Relaxed structures from a DFT study of chd adsorbed on Ru(0001) precovered with 2.9 CH2CHCH2 per nm²

They can include metastable forms and reference structures, such as a clean host or a free molecule. Learned potentials proposed many of the starting structures, and made any amorphous part.

A slab (C15H23Ru64), relaxed in rev-vdW-DF2 with the first 32 atoms held:
102
Lattice="10.8425 0 0 -5.4212 9.3898 0 0 0 22.5" pbc="T T F"
Ru 0 1.565 6
Ru 2.711 1.565 6
Ru 5.421 1.565 6
Ru 8.132 1.565 6
Ru -1.355 3.912 6
Ru 1.355 3.912 6
Ru 4.066 3.912 6
Ru 6.777 3.912 6
Ru -2.711 6.26 6
Ru 0 6.26 6
Ru 2.711 6.26 6
Ru 5.421 6.26 6
Ru -4.066 8.607 6
Ru -1.355 8.607 6
Ru 1.355 8.607 6
Ru 4.066 8.607 6
Ru 1.355 0.783 8.138
Ru 4.066 0.783 8.138
Ru 6.777 0.783 8.138
Ru 9.487 0.783 8.138
Ru 0 3.13 8.138
Ru 2.711 3.13 8.138
Ru 5.421 3.13 8.138
Ru 8.132 3.13 8.138
Ru -1.355 5.477 8.138
Ru 1.355 5.477 8.138
Ru 4.066 5.477 8.138
Ru 6.777 5.477 8.138
Ru -2.711 7.825 8.138
Ru 0 7.825 8.138
Ru 2.711 7.825 8.138
Ru 5.421 7.825 8.138
Ru 4.065 8.604 10.247
Ru 0.005 1.557 10.268
Ru 2.709 1.551 10.263
Ru 5.437 1.551 10.283
Ru 8.12 1.566 10.285
Ru -1.355 3.915 10.255
Ru 1.374 3.91 10.259
Ru 4.074 3.896 10.264
Ru 6.785 3.898 10.255
Ru -2.694 6.261 10.28
Ru -0.001 6.253 10.291
Ru 2.727 6.268 10.262
Ru 5.432 6.267 10.261
Ru -4.044 8.608 10.256
Ru -1.358 8.601 10.264
Ru 1.365 8.603 10.262
Ru 4.034 0.787 12.305
Ru 9.482 0.773 12.298
Ru 0.003 3.145 12.305
Ru 5.434 3.125 12.32
Ru 2.682 3.153 12.321
Ru 1.412 5.435 12.316
Ru 6.799 5.454 12.298
Ru -0.02 7.832 12.325
Ru 5.452 7.84 12.325
Ru 1.343 0.83 12.384
Ru 6.748 0.792 12.416
Ru 8.156 3.126 12.368
Ru -1.316 5.495 12.419
Ru 4.109 5.477 12.355
Ru -2.742 7.797 12.39
Ru 2.698 7.824 12.356
C 2.667 4.39 14.244
C 5.183 4.551 14.162
H 5.25 3.422 14.304
H -0.125 3.484 14.289
C -1.1 4.06 14.274
H 0.128 8.19 14.318
C 1.118 8.741 14.287
C 0.309 0.087 14.409
H 3.558 0.738 14.402
H 2.778 3.278 14.4
C 5.92 8.043 14.409
C 8.558 3.247 14.482
C 3.898 5.124 14.481
C -3.493 7.619 14.461
C 2.303 7.925 14.475
H 10.131 0.474 14.59
C 6.466 0.748 14.578
C 1.399 1.004 14.565
H 6.049 5.034 14.637
C -0.978 5.455 14.57
H -3.433 6.553 14.722
H 1.788 4.732 14.808
H 0.013 5.832 14.837
H 5.498 1.156 14.876
H 1.103 2.01 14.876
H 8.787 2.25 14.87
H 2.087 6.929 14.873
H 7.744 3.726 15.043
H 5.177 7.463 14.973
H 3.119 8.417 15.024
C 2.724 0.535 15.135
H 7.305 1.172 15.131
H 3.87 6.026 15.093
H -1.781 5.9 15.159
C -2.688 8.44 15.472
H -1.653 8.076 15.563
H 2.993 1.144 16.02
H -3.16 8.308 16.469

A slab (C15H23Ru64), relaxed in rev-vdW-DF2 with the first 32 atoms held:
102
Lattice="10.8425 0 0 -5.4212 9.3898 0 0 0 22.5" pbc="T T F"
Ru 0 1.565 6
Ru 2.711 1.565 6
Ru 5.421 1.565 6
Ru 8.132 1.565 6
Ru -1.355 3.912 6
Ru 1.355 3.912 6
Ru 4.066 3.912 6
Ru 6.777 3.912 6
Ru -2.711 6.26 6
Ru 0 6.26 6
Ru 2.711 6.26 6
Ru 5.421 6.26 6
Ru -4.066 8.607 6
Ru -1.355 8.607 6
Ru 1.355 8.607 6
Ru 4.066 8.607 6
Ru 1.355 0.783 8.138
Ru 4.066 0.783 8.138
Ru 6.777 0.783 8.138
Ru 9.487 0.783 8.138
Ru 0 3.13 8.138
Ru 2.711 3.13 8.138
Ru 5.421 3.13 8.138
Ru 8.132 3.13 8.138
Ru -1.355 5.477 8.138
Ru 1.355 5.477 8.138
Ru 4.066 5.477 8.138
Ru 6.777 5.477 8.138
Ru -2.711 7.825 8.138
Ru 0 7.825 8.138
Ru 2.711 7.825 8.138
Ru 5.421 7.825 8.138
Ru 4.067 8.604 10.244
Ru 2.71 1.543 10.271
Ru 0.003 1.553 10.276
Ru 5.427 1.556 10.271
Ru 8.128 1.564 10.271
Ru -1.351 3.912 10.253
Ru 1.366 3.91 10.262
Ru 4.073 3.9 10.264
Ru 6.783 3.89 10.258
Ru -2.693 6.258 10.275
Ru 0.007 6.252 10.284
Ru 2.725 6.269 10.269
Ru 5.43 6.271 10.262
Ru -4.047 8.607 10.258
Ru -1.347 8.6 10.259
Ru 1.37 8.607 10.28
Ru 4.061 0.768 12.31
Ru 9.477 0.786 12.293
Ru -0.011 3.13 12.313
Ru 2.674 3.142 12.311
Ru 5.418 3.122 12.316
Ru 1.422 5.423 12.341
Ru 6.799 5.461 12.284
Ru -0.018 7.815 12.306
Ru 5.459 7.839 12.339
Ru 1.35 0.813 12.388
Ru 6.749 0.767 12.427
Ru 8.141 3.142 12.366
Ru -1.308 5.49 12.411
Ru 4.121 5.468 12.368
Ru -2.729 7.792 12.38
Ru 2.683 7.821 12.362
C 2.519 4.364 14.235
C 5.042 4.569 14.199
H 2.686 3.247 14.334
H -0.261 3.411 14.323
H 5.119 3.441 14.307
C -1.168 4.088 14.288
H 3.591 0.788 14.431
C -3.425 7.582 14.45
C 5.985 7.985 14.426
C 0.355 0.022 14.456
C 7.556 0.076 14.499
C 8.401 3.413 14.49
C 3.74 5.113 14.485
C 2.372 8.034 14.487
C 6.282 0.689 14.583
C 1.429 0.957 14.579
C -0.922 5.47 14.561
H 10.189 0.395 14.662
H 8.417 0.706 14.732
H 5.886 5.067 14.691
H -3.35 6.514 14.702
H 5.442 0.041 14.846
H 0.096 5.773 14.812
H 1.113 1.958 14.889
H 1.658 4.615 14.868
H 1.528 7.432 14.858
H 6.221 1.699 14.995
H 8.483 2.444 14.993
H 7.639 4.039 14.971
H 5.263 7.377 14.987
H 3.308 7.76 14.981
C 2.764 0.516 15.143
H -1.679 5.992 15.147
H 3.679 6.003 15.109
C -2.601 8.411 15.441
H -1.553 8.07 15.474
H 2.998 1.101 16.053
H -3.021 8.243 16.456

A slab (C15H23Ru64), relaxed in rev-vdW-DF2 with the first 32 atoms held:
102
Lattice="10.8425 0 0 -5.4212 9.3898 0 0 0 22.5" pbc="T T F"
Ru 0 1.565 6
Ru 2.711 1.565 6
Ru 5.421 1.565 6
Ru 8.132 1.565 6
Ru -1.355 3.912 6
Ru 1.355 3.912 6
Ru 4.066 3.912 6
Ru 6.777 3.912 6
Ru -2.711 6.26 6
Ru 0 6.26 6
Ru 2.711 6.26 6
Ru 5.421 6.26 6
Ru -4.066 8.607 6
Ru -1.355 8.607 6
Ru 1.355 8.607 6
Ru 4.066 8.607 6
Ru 1.355 0.783 8.138
Ru 4.066 0.783 8.138
Ru 6.777 0.783 8.138
Ru 9.487 0.783 8.138
Ru 0 3.13 8.138
Ru 2.711 3.13 8.138
Ru 5.421 3.13 8.138
Ru 8.132 3.13 8.138
Ru -1.355 5.477 8.138
Ru 1.355 5.477 8.138
Ru 4.066 5.477 8.138
Ru 6.777 5.477 8.138
Ru -2.711 7.825 8.138
Ru 0 7.825 8.138
Ru 2.711 7.825 8.138
Ru 5.421 7.825 8.138
Ru -2.718 6.255 10.247
Ru -4.057 8.601 10.246
Ru 0 1.543 10.269
Ru 2.708 1.561 10.255
Ru 5.412 1.55 10.254
Ru 8.115 1.565 10.266
Ru -1.367 3.911 10.251
Ru 1.353 3.914 10.269
Ru 4.074 3.908 10.259
Ru 6.779 3.905 10.273
Ru 0.01 6.256 10.276
Ru 2.71 6.253 10.264
Ru 5.434 6.263 10.286
Ru -1.342 8.612 10.293
Ru 1.354 8.602 10.268
Ru 4.084 8.584 10.284
Ru 9.467 0.752 12.304
Ru -0.03 3.13 12.279
Ru 5.44 3.123 12.284
Ru 2.733 3.164 12.306
Ru -1.39 5.468 12.283
Ru 4.06 5.47 12.308
Ru -2.745 7.811 12.303
Ru 2.712 7.783 12.291
Ru 1.34 0.844 12.354
Ru 4.079 0.805 12.386
Ru 6.842 0.753 12.351
Ru 8.154 3.122 12.433
Ru 1.317 5.436 12.401
Ru -0.035 7.799 12.369
Ru 6.728 5.429 12.457
Ru 5.43 7.832 12.457
C 7.965 0.717 14.22
C 2.85 1.85 14.242
H 3.882 5.382 14.246
H 9.076 0.503 14.295
H 3.033 2.976 14.252
C -4.069 7.507 14.339
C 1.483 1.427 14.449
C 4.008 1.065 14.547
C 7.698 2.131 14.467
C 8.746 3.105 14.534
C 7.132 6.105 14.491
C 1.133 6.676 14.452
C -0.007 7.559 14.508
H -3.261 8.243 14.51
C 6.101 5.112 14.567
C 1.06 5.251 14.559
H 2.118 7.139 14.599
C 5.408 7.899 14.629
H 0.81 2.248 14.727
H -1.088 2.715 14.716
H -2.696 5.882 14.829
H 4.901 1.6 14.881
H 6.726 2.372 14.904
H 0.096 4.842 14.885
H -0.925 7.111 14.915
H 0.19 8.544 14.937
H 5.274 8.939 14.931
H 2.051 9.379 14.88
H 6.419 4.147 14.954
H 1.916 4.73 14.996
C 4.708 5.509 15.02
H 3.825 0.14 15.104
H 1.361 0.568 15.119
H -2.293 4.033 15.072
C 4.656 6.941 15.527
H 3.62 7.273 15.686
H 4.368 4.801 15.799
H 5.14 6.969 16.526

A slab (C15H23Ru64), relaxed in rev-vdW-DF2 with the first 32 atoms held:
102
Lattice="10.8425 0 0 -5.4212 9.3898 0 0 0 22.5" pbc="T T F"
Ru 0 1.565 6
Ru 2.711 1.565 6
Ru 5.421 1.565 6
Ru 8.132 1.565 6
Ru -1.355 3.912 6
Ru 1.355 3.912 6
Ru 4.066 3.912 6
Ru 6.777 3.912 6
Ru -2.711 6.26 6
Ru 0 6.26 6
Ru 2.711 6.26 6
Ru 5.421 6.26 6
Ru -4.066 8.607 6
Ru -1.355 8.607 6
Ru 1.355 8.607 6
Ru 4.066 8.607 6
Ru 1.355 0.783 8.138
Ru 4.066 0.783 8.138
Ru 6.777 0.783 8.138
Ru 9.487 0.783 8.138
Ru 0 3.13 8.138
Ru 2.711 3.13 8.138
Ru 5.421 3.13 8.138
Ru 8.132 3.13 8.138
Ru -1.355 5.477 8.138
Ru 1.355 5.477 8.138
Ru 4.066 5.477 8.138
Ru 6.777 5.477 8.138
Ru -2.711 7.825 8.138
Ru 0 7.825 8.138
Ru 2.711 7.825 8.138
Ru 5.421 7.825 8.138
Ru 6.774 3.899 10.244
Ru 0.013 1.556 10.262
Ru 2.712 1.551 10.267
Ru 5.441 1.564 10.278
Ru 8.125 1.565 10.277
Ru -1.363 3.919 10.264
Ru 1.354 3.909 10.257
Ru 4.083 3.906 10.273
Ru -2.702 6.26 10.28
Ru -0.002 6.261 10.268
Ru 2.719 6.266 10.259
Ru 5.421 6.259 10.271
Ru -4.053 8.602 10.265
Ru -1.356 8.596 10.266
Ru 1.36 8.601 10.263
Ru 4.065 8.586 10.254
Ru 4.049 0.779 12.307
Ru 9.491 0.758 12.278
Ru -0.023 3.129 12.307
Ru 2.711 3.135 12.301
Ru 8.202 3.108 12.348
Ru 1.353 5.465 12.286
Ru 6.788 5.466 12.293
Ru -0.011 7.816 12.319
Ru 5.463 7.818 12.35
Ru 1.353 0.821 12.387
Ru 6.772 0.778 12.385
Ru 5.467 3.14 12.359
Ru 4.065 5.419 12.409
Ru -1.338 5.498 12.441
Ru -2.724 7.805 12.391
Ru 2.714 7.81 12.382
C -1.535 3.143 14.219
C 3.058 4.505 14.177
H -0.417 2.962 14.303
H 2.81 3.396 14.265
C 0.403 0.108 14.426
H 3.651 0.781 14.366
H 0.433 7.998 14.415
C 6.035 8.065 14.424
C 1.377 8.595 14.364
C 6.66 0.621 14.538
C 5.358 3.603 14.474
C -1.824 4.554 14.467
C 4.448 4.76 14.484
C -3.373 7.662 14.495
C 2.605 7.875 14.542
H 10.225 0.481 14.618
C 1.481 1.043 14.559
C -0.794 5.535 14.56
H 2.281 5.08 14.695
H 0.22 5.171 14.763
H -3.303 6.605 14.786
H 5.685 0.962 14.887
H 1.185 2.052 14.86
H 8.83 2.406 14.878
H 4.902 2.707 14.922
H 6.333 3.789 14.939
H 8.031 4.793 14.871
H 2.52 6.867 14.949
H 7.49 1.12 15.048
H -1.033 6.478 15.05
H 5.3 7.475 14.989
H 3.41 8.449 15.011
C 2.818 0.602 15.114
H 4.699 5.645 15.08
C -2.588 8.521 15.492
H -1.548 8.182 15.612
H 3.103 1.239 15.973
H -3.07 8.412 16.486
